methylated a-SiO₂ (SiOCH model) with 2.8 Si-CH₃ and 1.4 OH per nm², reaction O-H* + SiMe3(NMe2) → O-SiMe3* + HNMe2 (SiMe3(NMe2) = (dimethylamino)trimethylsilane), 1.45 nm² periodic slab model; ωB97M-V//r2SCAN+rVV10 (remark: not checked against measurements; one patch of a glass that a learned potential made; the slab may have a lower form); reaction energy (from the separated reactants to the adsorbed products) -1.47 eV; reaction energy (from the separated reactants to the separated products) -1.02 eV; desorption energy of the gaseous product 0.45 eV
the reaction Ti(CH3NCH2)(N(CH3)2)3* → Ti(N(CH3)2)3* + CH3NCH2* on Si-terminated TiSi(210) (axes b < c < a); rev-vdW-DF2 (remark: this method puts whole depositions too far uphill); reaction energy (each species adsorbed separately) -0.83 eV
2×1-reconstructed Si(001) with rebonded SB steps, otherwise H-terminated, reaction SiHCl3(g) → SiCl3* + H* (dissociative adsorption) at the two atoms of the upper terrace's last dimer (bare Si and bare Si), 4.73 nm² simulation cell; HSE06-D3(BJ)//r2SCAN+rVV10 with a ωB97M-V cluster correction (remark: not checked against measurements); reaction energy (from the separated reactants to the product) -2.59 eV
*Rh(CH₂CHCH₂)(CO)₂ + *O → *Rh(CH₂CHCH₂)(CO) + *CO₂ on Rh(211); optB88-vdW//rev-vdW-DF2 (remark: this method puts whole depositions too far uphill); reaction energy (each species adsorbed separately) 0.32 eV
surface step SiI₃OC(CH₃)(CHC(CH₃)(O))* → SiI₂OC(CH₃)(CHC(CH₃)(O))* + I* on the Si-terminated CoSi₂(111) surface; r2SCAN+rVV10//rev-vdW-DF2 (remark: not checked against measurements; a lower, chelated state may have been missed); reaction energy (each species adsorbed separately) -1.86 eV
clean (110) facet of Mo, reaction MoO2Cl2 → MoO2Cl* + Cl* at a full inhibitor layer of trimethylamine (bound by NMe3 → C3H8N* + ½ H2; 3.3 per nm²), 1.54 nm² periodic slab model; rev-vdW-DF2//r2SCAN+rVV10 (remark: not checked against measurements); reaction energy (from the separated reactants to the adsorbed products) -3.76 eV
scission of surface-bound SiFCH₃ into surface-bound CH₃ and SiF on Ru(0001); r2SCAN+rVV10//rev-vdW-DF2 (remark: not checked against measurements); reaction energy (each species adsorbed separately) -0.54 eV
Co(CH₃NC(CH₃)NCH₂)* → Co* + CH₃NC(CH₃)NCH₂* on Co(0001); r2SCAN+rVV10//rev-vdW-DF2 (remark: this method puts whole depositions too far uphill); reaction energy (each species adsorbed separately) 0.47 eV